compound  space group  functional  ΔEf [eV/atom]
AsGa3P2  Cc  PET-MAD-S 1.6 (machine-learned potential)  -0.49